Within DFT (r2SCAN), Mg3Cu8In (P3m1, no. 156) is found to have a DOS at the Fermi level of 0.36 per eV per atom. Ca2MgCu3Ga4 (P-4m2, no. 115) was studied in DFT (r2SCAN), where its DOS at the Fermi level equals 0.42 per eV per atom. Within DFT (r2SCAN), ZrTaFe2 (P4/mmm, no. 123) is found to have a DOS at the Fermi level of 0.67 per eV per atom. Within r2SCAN+rVV10, WMo3Te4S4 (P-6m2) is found to have a DOS at the Fermi level of 0.096 per eV per atom. Sr2Ag5In4 (Fmmm, no. 69) was studied in DFT (r2SCAN), where its DOS at the Fermi level equals 0.38 per eV per atom. Fe3Ni4 (I4/mmm, no. 139) was studied in DFT (r2SCAN), where its DOS at the Fermi level equals 0.75 per eV per atom. YRh4Bi (F-43m, no. 216) was studied in DFT (r2SCAN), where its DOS at the Fermi level equals 0.48 per eV per atom. Ca2NiSn3 (Cm, no. 8) was studied in DFT (r2SCAN), where its DOS at the Fermi level equals 0.58 per eV per atom. ScHf3Ge4 (Pm, no. 6) was studied in DFT (r2SCAN), where its DOS at the Fermi level equals 0.43 per eV per atom. Within DFT (r2SCAN), HfZr3Bi2P2 (P3m1) is found to have a DOS at the Fermi level of 0.25 per eV per atom. YNi2Ga3 (P6/mmm, no. 191) was studied in DFT (r2SCAN), where its DOS at the Fermi level equals 0.38 per eV per atom. Within DFT (r2SCAN), LaScNi4 (F-43m, no. 216) is found to have a DOS at the Fermi level of 0.38 per eV per atom. Within DFT (r2SCAN), Ta2NiIr (P4/mmm, no. 123) is found to have a DOS at the Fermi level of 0.71 per eV per atom. Within DFT (r2SCAN), CaAg3Au2 (C2/m, no. 12) is found to have a DOS at the Fermi level of 0.28 per eV per atom. Within DFT (r2SCAN), TiNi6In (P4/mmm, no. 123) is found to have a DOS at the Fermi level of 0.64 per eV per atom. Rh2SnTe (P21/c, no. 14) was studied in DFT (r2SCAN), where its DOS at the Fermi level equals 0.42 per eV per atom.